First-principles data

Calculations on the reaction Y-O + NH3 → Y-NH2 + H-O of one molecule with one Y-O bond in Y2Si2O7 glass (one representative 2.3 Å bond, the attacked yttrium having 7 O neighbours and the leaving O having 1 Si and 3 Y neighbours at 98°, 105° and 129° from the bond, at the transition state) with r2SCAN+rVV10 (remark: a learned potential made the glass; other bonds change too; the attacked bond doesn't fully break) yield a Bader charge on the attacked Y atom of 2.25 e, a net atomic charge of the leaving O from Bader analysis of -1.50 e, a Bader charge of the nitrogen from the molecule of -1.40 e and a Bader charge of the transferred hydrogen of 0.63 e.